Relaxed structures from a DFT study of an Al vacancy near the interface of SiO2 on the polar faces of Al0.25Ga0.75N

They can include metastable forms and reference structures, such as a clean host or a free molecule. Learned potentials proposed many of the starting structures, and made any amorphous part.

A periodic cell (Al19Ga59H6N75O73Si33, charge +3), relaxed in HSE06:
265
Lattice="11.4786 0 0 -0.4415 11.4701 0 0.8757 -0.6175 24.9292" pbc="T T T"
N 8.474 7.165 0.502
N 2.291 8.823 0.483
N 4.605 11.049 0.613
N 9.386 4.148 0.711
N 3.276 5.707 0.747
N 0.146 6.434 0.73
N 5.4 7.921 0.715
N 6.218 4.884 0.772
N 1.863 0.407 0.907
N 7.205 1.9 0.893
N 1.014 3.386 0.872
N 10.738 9.546 0.87
N 7.768 10.306 0.879
N 10.353 1.126 0.955
N 4.11 2.689 0.967
Ga 8.008 5.394 1.245
Ga 10.274 7.697 1.227
Ga 4.077 9.289 1.222
Ga 6.777 0.076 1.338
Ga 3.729 0.843 1.303
Ga 11.136 4.689 1.345
Ga 1.904 7.023 1.272
Ga 7.2 8.496 1.306
Al 1.036 10.053 1.276
Ga 8.995 2.384 1.413
Ga 2.766 3.963 1.431
Al 4.999 6.162 1.386
Al 9.475 10.846 1.436
Al 0.573 1.65 1.467
Ga 5.883 3.161 1.506
N 10.26 7.707 3.227
N 1.084 9.972 3.225
N 6.759 0.081 3.305
N 3.707 0.858 3.297
N 0.608 1.645 3.343
N 11.152 4.681 3.308
N 8.016 5.436 3.258
N 4.984 6.206 3.306
N 1.951 7.002 3.288
N 7.143 8.468 3.279
N 4.089 9.214 3.264
N 9.435 10.784 3.323
N 8.957 2.397 3.375
N 5.88 3.195 3.429
N 2.784 3.986 3.379
Ga 1.934 0.327 3.849
Ga 10.762 9.484 3.846
Ga 10.311 1.113 3.916
Ga 7.184 1.866 3.945
Ga 9.376 4.204 3.919
Al 6.301 4.959 3.909
Al 3.236 5.731 3.9
Ga 0.144 6.468 3.867
Ga 8.505 7.203 3.874
Al 5.408 7.97 3.857
Al 2.359 8.745 3.875
Ga 7.647 10.27 3.877
Ga 4.555 11.028 3.885
Ga 4.094 2.652 3.953
Ga 1.012 3.434 3.954
N 1.919 0.341 5.817
N 6.302 4.95 5.829
N 3.201 5.73 5.826
N 5.403 7.996 5.822
N 10.75 9.489 5.828
N 10.311 1.097 5.878
N 7.159 1.832 5.891
N 4.08 2.653 5.923
N 0.975 3.445 5.91
N 9.421 4.211 5.892
N 0.168 6.432 5.876
N 8.529 7.222 5.853
N 2.374 8.722 5.867
N 7.614 10.302 5.859
N 4.577 11.02 5.866
Al 6.748 0.08 6.436
Ga 8.949 2.383 6.392
Al 1.899 6.936 6.4
Ga 7.205 8.499 6.404
Al 4.135 9.281 6.352
Ga 1.012 10.057 6.394
Ga 9.415 10.768 6.423
Ga 3.671 0.838 6.473
Ga 0.612 1.623 6.454
Ga 5.872 3.163 6.485
Ga 2.749 3.951 6.496
Al 11.159 4.688 6.469
Ga 8.05 5.451 6.494
Ga 4.965 6.181 6.454
Ga 10.303 7.715 6.463
N 6.755 0.077 8.33
N 8.935 2.363 8.312
N 4.16 9.247 8.31
N 3.631 0.877 8.435
N 0.655 1.575 8.424
N 11.15 4.67 8.389
N 1.922 6.95 8.371
N 10.288 7.734 8.447
N 7.153 8.454 8.415
N 1.067 10.089 8.431
N 9.435 10.739 8.403
N 5.839 3.203 8.471
N 2.764 3.947 8.477
N 7.981 5.442 8.481
N 4.995 6.194 8.537
Ga 2.368 8.76 8.551
Al 5.418 7.969 8.709
Ga 10.299 1.128 8.845
Al 4.077 2.662 8.943
Ga 9.346 4.127 8.931
Ga 7.617 10.262 8.926
Ga 7.191 1.863 8.99
Ga 0.143 6.451 9.018
Ga 10.808 9.501 9.046
Ga 4.557 11.077 9.032
Al 1.94 0.356 9.095
Ga 0.984 3.383 9.057
Al 6.282 4.917 9.142
Ga 8.51 7.215 9.07
Ga 3.204 5.701 9.181
N 10.285 1.15 10.753
N 4.046 2.693 10.79
N 9.274 3.998 10.842
N 7.265 1.828 10.94
N 0.171 6.428 10.95
N 5.048 8.209 10.911
N 7.686 10.244 10.884
N 4.582 11.101 10.918
N 10.845 9.569 11.048
N 1.93 0.418 11.06
N 0.858 3.328 11.091
N 8.563 7.186 11.055
Ga 9.454 10.855 11.148
N 6.31 4.867 11.201
N 3.124 5.688 11.244
Ga 3.797 0.897 11.457
Al 0.453 1.528 11.543
Al 8.98 2.267 11.525
Ga 5.832 2.926 11.546
Ga 10.944 4.634 11.475
Ga 6.737 0.053 11.555
Ga 8.207 5.366 11.639
Ga 2.684 3.679 11.704
Ga 10.433 7.731 11.742
N 4.614 8.797 11.735
Ga 7.758 8.648 11.873
Ga 4.828 5.644 12.122
Al 1.587 6.268 12.105
Ga 0.757 10.444 12.171
O 9.814 5.338 12.92
O 11.566 0.448 13.023
O 5.124 1.955 13.012
O 9.454 1.971 13.173
H 2.763 3.635 13.237
O 1.823 9.459 13.244
O 7.053 -0.073 13.296
H 10.442 8.007 13.256
O 0.799 5.75 13.529
O 7.534 8.885 13.59
O 5.079 6.05 13.817
Si 10.254 0.873 14.041
Si 10.816 5.498 14.221
Si 7.396 10.386 14.241
O 8.944 10.997 14.333
O 3.331 7.774 14.539
Si 5.335 2.301 14.599
O 6.557 3.409 14.601
Si 2.7 9.273 14.633
O 3.913 10.35 14.703
O 10.718 4.105 14.986
O 3.94 2.907 15.103
Si 4.141 6.48 15.097
O 10.338 6.681 15.183
O 10.893 1.506 15.361
O 3.028 5.326 15.351
O 5.643 1.04 15.528
O 7.943 5.628 15.525
O 6.478 10.244 15.562
O 1.429 3.134 15.767
Si 5.01 10.923 15.78
Si 2.887 3.804 15.911
Si 7.252 4.167 15.875
Si 11.322 2.959 15.952
O 1.834 9.383 15.964
Si 9.049 6.68 16.17
O 5.029 6.732 16.444
O 8.649 8.239 16.398
O 8.312 3.145 16.518
O 10.894 9.646 16.644
O 6.046 4.412 16.919
Si 0.892 9.356 17.27
Si 9.426 9.382 17.274
O 4.472 10.626 17.263
O 10.707 3.078 17.445
O 8.519 10.708 17.44
O 3.197 3.802 17.458
O 9.503 6.113 17.605
Si 5.652 5.801 17.668
Si 9.138 2.969 17.916
O 0.98 7.913 18.022
O 1.338 10.532 18.302
O 7.022 6.288 18.402
O 8.838 1.56 18.608
Si 5.213 -0.41 18.808
Si 8.365 0.026 18.751
Si 3.213 4.62 18.836
O 4.542 5.559 18.802
Si 8.51 5.74 18.837
O 9.766 8.913 18.785
O 6.781 -0.075 18.855
O 8.639 4.125 18.942
O 1.912 5.566 18.977
O 4.417 0.968 19.121
Si 1.4 7.058 19.349
Si 1.578 -0.384 19.826
O 4.36 9.819 19.781
O 3.309 3.44 19.909
O 2.03 1.154 20.038
O 2.645 7.81 20.037
Si 3.504 1.854 20.139
Si 9.818 9.846 20.121
O 8.521 10.8 20.091
O 8.986 6.422 20.201
O 11.067 10.862 20.201
O 11.616 6.889 20.366
Si 3.229 9.143 20.736
O 2.03 10.223 20.858
Si 10.172 7.123 21.049
O 9.901 8.71 21.254
O 4.274 1.864 21.553
O 5.809 -0.236 22.091
O 3.628 8.711 22.262
Si 5.223 1.149 22.617
O 10.054 6.471 22.556
O 5.351 4.227 23.238
O 6.127 8.631 23.193
O 11.454 4.29 23.312
O 1.575 7.292 23.268
O 6.392 1.949 23.411
O 10.189 1.913 23.413
O 8.765 4.108 23.425
O 2.745 4.674 23.381
O 7.369 6.249 23.42
O 1.542 0.862 23.545
Ga 6.01 10.37 23.522
O 8.193 -0.568 23.625
O 4.636 6.625 23.579
O 8.705 8.322 23.604
Si 2.705 8.368 23.568
Ga 7 3.718 23.731
Ga 1.19 5.558 23.688
Si 8.927 6.735 23.683
O 10.327 10.332 23.672
O 4.133 0.592 23.77
Si 10.195 3.459 23.815
O 1.98 9.832 23.752
Ga 11.269 0.582 23.887
Si 4.19 5.077 23.864
Si 6.123 7.228 23.858
Si 8.852 9.843 24.034
Si 2.705 -0.079 24.07
H 8.047 1.26 24.797
H 1.919 2.749 24.777
H 11.562 9.033 24.779
H 5.094 2.114 24.883

A periodic cell (Al19Ga59H6N75O73Si33, charge +2, net moment 1 μB), relaxed in HSE06:
265
Lattice="11.4786 0 0 -0.4415 11.4701 0 0.8757 -0.6175 24.9292" pbc="T T T"
N 8.467 7.172 0.495
N 2.281 8.83 0.47
N 4.599 11.054 0.604
N 9.378 4.154 0.701
N 3.268 5.712 0.735
N 0.137 6.44 0.719
N 5.394 7.925 0.704
N 6.211 4.889 0.76
N 1.851 0.412 0.896
N 10.346 1.132 0.945
N 7.198 1.907 0.882
N 1.005 3.392 0.865
N 10.729 9.553 0.859
N 7.762 10.313 0.866
N 4.102 2.696 0.958
Ga 8 5.4 1.243
Ga 10.267 7.704 1.226
Ga 4.068 9.293 1.217
Ga 6.771 0.083 1.332
Ga 3.719 0.85 1.297
Ga 11.128 4.695 1.344
Ga 1.895 7.027 1.266
Ga 7.194 8.503 1.301
Al 1.026 10.059 1.273
Ga 8.987 2.391 1.41
Ga 2.756 3.969 1.429
Al 4.991 6.166 1.379
Al 9.467 10.852 1.432
Al 0.564 1.656 1.466
Ga 5.874 3.167 1.502
N 8.005 5.441 3.249
N 10.251 7.713 3.218
N 4.076 9.222 3.245
N 1.07 9.98 3.212
N 6.75 0.09 3.291
N 3.693 0.868 3.284
N 0.597 1.651 3.337
N 11.141 4.688 3.302
N 4.973 6.21 3.292
N 1.94 7.006 3.272
N 7.134 8.474 3.265
N 9.425 10.791 3.314
N 8.947 2.404 3.366
N 5.869 3.203 3.42
N 2.772 3.994 3.372
Al 5.396 7.977 3.848
Ga 10.75 9.491 3.847
Ga 1.922 0.333 3.852
Ga 10.299 1.119 3.919
Ga 7.173 1.874 3.945
Ga 9.364 4.21 3.922
Al 6.29 4.966 3.91
Al 3.225 5.739 3.9
Ga 0.134 6.474 3.871
Ga 8.495 7.209 3.873
Al 2.344 8.751 3.866
Ga 7.635 10.277 3.875
Ga 4.544 11.039 3.874
Ga 4.083 2.661 3.954
Ga 1.002 3.44 3.958
N 1.903 0.346 5.814
N 6.289 4.959 5.822
N 3.187 5.74 5.819
N 8.517 7.227 5.84
N 5.387 8.006 5.791
N 2.352 8.727 5.832
N 10.734 9.495 5.82
N 7.598 10.309 5.845
N 4.563 11.036 5.839
N 10.296 1.102 5.872
N 7.146 1.841 5.885
N 4.066 2.663 5.916
N 0.963 3.45 5.908
N 9.408 4.216 5.888
N 0.157 6.439 5.871
Al 4.112 9.293 6.323
Al 6.732 0.087 6.433
Ga 8.936 2.386 6.402
Al 1.889 6.948 6.405
Ga 7.186 8.503 6.401
Ga 0.999 10.057 6.396
Ga 9.396 10.771 6.428
Ga 3.658 0.846 6.474
Ga 0.594 1.628 6.462
Ga 5.858 3.173 6.492
Ga 2.738 3.963 6.506
Al 11.147 4.694 6.474
Ga 8.036 5.459 6.5
Ga 4.954 6.198 6.462
Ga 10.287 7.722 6.469
N 4.126 9.284 8.233
N 6.737 0.084 8.32
N 8.921 2.363 8.317
N 3.61 0.889 8.427
N 0.629 1.579 8.425
N 11.137 4.675 8.384
N 1.912 6.963 8.371
N 10.272 7.739 8.443
N 7.135 8.456 8.382
N 1.047 10.09 8.424
N 9.413 10.738 8.397
N 5.823 3.213 8.47
N 2.753 3.96 8.48
N 7.97 5.446 8.48
N 4.985 6.215 8.511
Ga 2.364 8.772 8.571
Al 5.375 8.023 8.723
Ga 10.276 1.117 8.868
Ga 9.334 4.129 8.936
Ga 7.59 10.256 8.933
Ga 7.172 1.864 9.003
Al 4.061 2.67 8.952
Ga 0.13 6.457 9.025
Ga 4.539 11.072 9.027
Al 1.919 0.357 9.087
Ga 0.973 3.389 9.069
Al 6.263 4.934 9.149
Ga 8.49 7.226 9.083
Ga 10.787 9.506 9.059
Ga 3.205 5.719 9.204
N 5.061 8.089 10.645
N 10.256 1.112 10.774
N 4.03 2.682 10.796
N 9.267 3.988 10.843
N 7.243 1.821 10.946
N 0.154 6.425 10.947
N 7.642 10.208 10.877
N 4.553 11.06 10.908
N 1.905 0.406 11.041
N 0.848 3.321 11.086
N 8.567 7.189 11.065
N 10.824 9.567 11.056
N 6.294 4.871 11.202
Ga 9.395 10.81 11.178
N 3.127 5.678 11.262
Ga 3.777 0.872 11.411
Ga 6.7 0.025 11.543
Al 0.436 1.521 11.541
Al 8.961 2.257 11.533
Ga 10.938 4.629 11.478
Ga 5.816 2.948 11.555
Ga 8.193 5.365 11.608
N 5.582 7.777 11.634
Ga 2.688 3.691 11.723
Ga 10.384 7.732 11.751
Ga 7.533 8.574 11.865
Ga 4.862 5.795 12.149
Al 1.583 6.282 12.086
Ga 0.747 10.435 12.165
O 9.838 5.316 12.934
O 11.589 0.47 13.042
O 5.14 1.985 13.026
O 9.483 2.011 13.179
O 1.831 9.462 13.244
O 7.082 -0.072 13.279
H 2.69 3.571 13.253
H 10.521 7.988 13.26
O 0.827 5.777 13.535
O 7.664 8.917 13.597
O 5.024 5.88 13.917
Si 10.276 0.908 14.047
Si 10.846 5.515 14.221
Si 7.437 10.398 14.228
O 8.963 11.048 14.362
O 3.364 7.76 14.529
Si 5.348 2.327 14.602
O 6.598 3.4 14.626
Si 2.721 9.256 14.617
O 3.931 10.335 14.701
O 10.774 4.14 15.027
O 3.974 2.971 15.12
Si 4.116 6.448 15.141
O 10.35 6.694 15.186
O 10.902 1.533 15.378
O 5.625 1.049 15.526
O 2.958 5.358 15.477
O 7.952 5.641 15.537
O 6.504 10.264 15.548
O 1.458 3.102 15.825
Si 5.031 10.927 15.763
Si 7.269 4.177 15.889
Si 11.345 2.973 15.98
Si 2.898 3.806 15.956
O 1.856 9.356 15.958
Si 9.063 6.688 16.17
O 8.66 8.245 16.411
O 8.338 3.167 16.542
O 5.015 6.733 16.484
O 10.911 9.646 16.645
O 6.069 4.42 16.941
Si 0.912 9.346 17.258
Si 9.441 9.389 17.274
O 4.502 10.628 17.256
O 10.728 3.086 17.476
O 3.236 3.759 17.503
O 8.541 10.719 17.451
O 9.512 6.119 17.61
Si 5.662 5.804 17.688
Si 9.157 2.982 17.937
O 0.989 7.907 18.023
O 1.362 10.523 18.29
O 7.031 6.297 18.424
O 8.849 1.571 18.627
Si 5.23 -0.405 18.798
Si 8.382 0.034 18.758
O 4.563 5.547 18.835
Si 8.522 5.751 18.843
O 9.78 8.917 18.786
O 6.798 -0.071 18.867
Si 3.234 4.611 18.857
O 8.658 4.137 18.968
O 1.931 5.563 18.98
O 4.433 0.974 19.117
Si 1.416 7.054 19.346
Si 1.594 -0.384 19.808
O 4.37 9.826 19.775
O 3.313 3.445 19.949
O 2.042 1.155 20.018
O 2.659 7.813 20.033
Si 3.514 1.854 20.135
Si 9.836 9.852 20.119
O 8.537 10.804 20.099
O 9 6.439 20.205
O 11.083 10.871 20.184
O 11.634 6.883 20.368
Si 3.24 9.148 20.73
O 2.041 10.227 20.849
Si 10.191 7.13 21.051
O 9.934 8.72 21.255
O 4.276 1.852 21.553
O 5.807 -0.243 22.092
O 3.628 8.716 22.259
Si 5.224 1.143 22.617
O 10.063 6.479 22.558
O 5.344 4.222 23.231
O 6.129 8.631 23.181
O 11.449 4.293 23.301
O 1.57 7.298 23.256
O 6.394 1.948 23.405
O 10.188 1.919 23.401
O 8.759 4.107 23.409
O 2.739 4.683 23.368
O 7.371 6.255 23.411
O 1.538 0.87 23.531
Ga 6.006 10.368 23.526
O 8.189 -0.563 23.611
O 4.639 6.624 23.565
O 8.706 8.33 23.588
Si 2.697 8.377 23.561
Ga 6.996 3.72 23.727
Ga 1.183 5.564 23.682
Si 8.927 6.745 23.678
O 1.971 9.841 23.734
O 10.323 10.341 23.657
O 4.129 0.593 23.767
Si 10.189 3.463 23.807
Ga 11.266 0.59 23.883
Si 4.185 5.079 23.856
Si 6.122 7.23 23.85
Si 8.849 9.851 24.023
Si 2.697 -0.073 24.062
H 8.039 1.268 24.787
H 1.909 2.755 24.77
H 11.553 9.039 24.769
H 5.083 2.125 24.875

A periodic cell (Al19Ga59H6N75O73Si33, charge +1), relaxed in HSE06:
265
Lattice="11.4786 0 0 -0.4415 11.4701 0 0.8757 -0.6175 24.9292" pbc="T T T"
N 8.438 7.146 0.493
N 2.25 8.807 0.472
N 4.564 11.026 0.608
N 9.343 4.126 0.706
N 3.236 5.682 0.73
N 0.104 6.416 0.716
N 5.364 7.893 0.703
N 6.18 4.859 0.767
N 1.816 0.381 0.897
N 7.163 1.871 0.896
N 0.967 3.357 0.873
N 10.691 9.522 0.867
N 7.724 10.283 0.87
N 10.309 1.099 0.959
N 4.065 2.659 0.972
Ga 10.232 7.674 1.246
Ga 4.036 9.262 1.228
Ga 3.68 0.811 1.321
Ga 11.095 4.669 1.35
Ga 7.967 5.376 1.257
Ga 1.863 6.998 1.274
Ga 7.159 8.471 1.312
Al 0.989 10.027 1.284
Ga 6.733 0.047 1.357
Ga 8.951 2.361 1.423
Ga 2.721 3.939 1.434
Al 4.955 6.135 1.387
Al 0.529 1.618 1.483
Ga 5.84 3.135 1.511
Al 9.427 10.816 1.452
N 10.207 7.674 3.235
N 4.037 9.179 3.234
N 1.03 9.934 3.212
N 6.708 0.041 3.311
N 3.652 0.813 3.298
N 0.558 1.599 3.35
N 11.1 4.651 3.302
N 7.962 5.407 3.258
N 4.93 6.169 3.293
N 1.9 6.963 3.265
N 7.09 8.434 3.27
N 9.38 10.744 3.331
N 8.906 2.364 3.374
N 5.83 3.162 3.426
N 2.731 3.951 3.373
Ga 1.88 0.273 3.883
Ga 10.255 1.074 3.935
Ga 9.323 4.173 3.928
Al 6.243 4.928 3.925
Al 3.181 5.698 3.914
Ga 0.098 6.437 3.89
Ga 8.446 7.176 3.9
Al 5.349 7.936 3.864
Al 2.308 8.706 3.878
Ga 10.719 9.451 3.878
Ga 7.592 10.224 3.909
Ga 4.501 10.98 3.905
Ga 7.131 1.83 3.958
Ga 4.041 2.61 3.955
Ga 0.957 3.395 3.958
N 1.857 0.266 5.838
N 6.236 4.914 5.832
N 3.136 5.687 5.822
N 5.327 7.957 5.788
N 2.32 8.67 5.804
N 10.708 9.45 5.845
N 10.241 1.048 5.882
N 7.101 1.788 5.892
N 4.019 2.595 5.904
N 0.908 3.391 5.897
N 9.361 4.173 5.886
N 0.113 6.397 5.879
N 8.448 7.194 5.869
N 7.55 10.243 5.879
N 4.518 10.963 5.864
Ga 8.889 2.345 6.41
Al 1.857 6.924 6.447
Al 4.047 9.216 6.401
Al 6.684 0.031 6.451
Ga 3.614 0.778 6.487
Ga 0.55 1.563 6.462
Ga 5.803 3.12 6.488
Ga 2.689 3.898 6.486
Al 11.104 4.647 6.473
Ga 7.987 5.412 6.506
Ga 4.896 6.166 6.49
Ga 10.234 7.679 6.477
Ga 7.085 8.444 6.468
Ga 1.002 9.955 6.473
Ga 9.357 10.711 6.45
N 6.697 0.04 8.334
N 8.875 2.332 8.324
N 4.077 9.209 8.284
N 3.565 0.806 8.437
N 0.573 1.504 8.414
N 2.692 3.833 8.434
N 11.087 4.62 8.376
N 1.873 6.896 8.364
N 10.198 7.695 8.445
N 9.361 10.681 8.421
N 5.763 3.149 8.455
N 7.919 5.398 8.484
N 4.907 6.142 8.51
N 7.007 8.393 8.477
N 1.038 9.977 8.474
Ga 10.221 1.074 8.862
Ga 7.125 1.824 9.004
Al 4.008 2.584 8.957
Ga 9.297 4.094 8.954
Ga 0.09 6.418 8.99
Al 5.233 7.939 8.958
Ga 2.376 8.67 8.983
Ga 7.529 10.202 8.95
Ga 4.503 10.985 9.036
Al 1.86 0.272 9.071
Ga 0.916 3.319 9.062
Al 6.191 4.881 9.104
Ga 8.418 7.191 9.075
Ga 10.758 9.449 9.072
Ga 3.115 5.567 9.159
N 10.2 1.109 10.768
N 3.982 2.582 10.8
N 4.283 7.715 10.788
N 3.074 7.972 10.84
N 7.208 1.833 10.936
N 9.241 4.012 10.881
N 0.141 6.444 10.896
N 7.606 10.213 10.896
N 4.543 11.007 10.928
N 1.838 0.353 11.012
N 0.774 3.269 11.048
N 6.202 4.88 11.101
N 8.477 7.161 11.076
N 10.778 9.536 11.074
N 3.027 5.377 11.18
Ga 9.379 10.811 11.153
Ga 3.705 0.781 11.336
Al 0.391 1.499 11.516
Al 8.921 2.267 11.543
Ga 5.748 2.959 11.52
Ga 10.96 4.65 11.479
Ga 8.049 5.339 11.486
Ga 6.657 0.054 11.569
Ga 2.608 3.588 11.752
Ga 10.377 7.657 11.761
Ga 4.74 5.941 11.89
Al 1.731 6.512 11.878
Ga 7.666 8.628 11.898
Ga 0.701 10.423 12.182
O 11.547 0.467 13.025
O 10.065 5.369 12.962
O 5.261 2.051 13.051
O 9.451 2.024 13.186
H 2.52 3.199 13.243
H 10.327 8.04 13.248
O 7.126 -0.031 13.285
O 1.828 9.607 13.33
O 1.037 6.096 13.434
O 7.613 8.939 13.624
O 5.01 6.097 13.669
Si 10.276 0.947 14.049
Si 11.125 5.669 14.172
Si 7.449 10.443 14.254
O 8.975 11.083 14.422
Si 5.498 2.415 14.597
O 6.744 3.497 14.591
O 3.434 7.905 14.58
Si 2.762 9.378 14.655
O 3.954 10.486 14.734
O 11.132 4.296 15.009
Si 4.185 6.533 15.006
O 4.149 3.082 15.134
O 10.536 6.788 15.178
O 10.962 1.64 15.319
O 3.047 5.411 15.351
O 8.116 5.709 15.514
O 5.766 1.147 15.551
O 6.524 10.307 15.574
O 1.641 3.037 15.832
Si 5.081 11.034 15.785
Si 11.515 3.039 15.933
Si 3.015 3.882 15.908
Si 7.431 4.247 15.853
O 1.942 9.459 16.027
Si 9.235 6.757 16.133
O 5.143 6.716 16.34
O 8.791 8.308 16.382
O 8.507 3.223 16.471
O 10.992 9.765 16.679
O 6.241 4.453 16.93
Si 0.981 9.433 17.302
Si 9.519 9.46 17.275
O 4.566 10.735 17.285
O 10.873 3.151 17.429
O 3.317 3.926 17.463
O 8.582 10.764 17.451
Si 5.781 5.859 17.598
O 9.657 6.202 17.59
Si 9.3 3.042 17.88
O 1.029 7.983 18.051
O 7.147 6.379 18.338
O 1.433 10.594 18.352
O 8.966 1.636 18.581
Si 5.306 -0.324 18.828
Si 8.461 0.112 18.753
Si 3.351 4.731 18.836
O 4.686 5.661 18.769
Si 8.625 5.818 18.783
O 9.852 8.994 18.793
O 6.875 0.026 18.899
O 8.775 4.202 18.896
O 2.047 5.67 19.028
O 4.5 1.047 19.153
Si 1.467 7.141 19.377
O 4.448 9.893 19.797
Si 1.665 -0.284 19.854
O 3.449 3.541 19.91
O 2.084 1.275 20.005
Si 3.571 1.947 20.138
O 2.674 7.951 20.064
Si 9.905 9.911 20.136
O 8.626 10.891 20.097
O 9.055 6.488 20.171
O 11.167 10.912 20.252
O 11.679 6.931 20.388
Si 3.305 9.255 20.77
O 2.159 10.392 20.906
Si 10.223 7.169 21.054
O 9.965 8.76 21.259
O 4.278 1.907 21.582
O 5.778 -0.241 22.108
O 3.644 8.762 22.297
O 10.056 6.489 22.548
Si 5.195 1.144 22.639
O 5.328 4.216 23.227
O 1.583 7.271 23.232
O 6.122 8.614 23.189
O 11.418 4.282 23.309
O 6.365 1.933 23.44
O 10.164 1.903 23.402
O 8.734 4.092 23.407
O 2.716 4.66 23.36
O 7.353 6.24 23.404
O 1.5 0.848 23.538
Ga 5.97 10.35 23.541
O 8.156 -0.583 23.612
O 4.613 6.609 23.56
O 8.691 8.314 23.581
Si 2.684 8.367 23.569
Ga 6.971 3.706 23.744
Ga 1.164 5.547 23.686
Si 8.911 6.729 23.673
O 1.923 9.816 23.737
O 10.287 10.325 23.663
O 4.085 0.578 23.763
Si 10.161 3.446 23.815
Ga 11.23 0.569 23.902
Si 4.16 5.061 23.854
Si 6.1 7.209 23.853
Si 8.815 9.832 24.031
Si 2.659 -0.098 24.066
H 8 1.227 24.801
H 1.869 2.71 24.779
H 11.511 9.009 24.777
H 5.05 2.082 24.89
